cubic perovskite SrSiO₃ | PBEsol | refractive index √ε_∞ (PBEsol) 1.98 | energy of the lowest phonon connecting the band edges 23.7 meV [experimental value: SrSiO3 (monoclinic): refractive index 1.599 (at 589 nm, smaller of two listed indices)]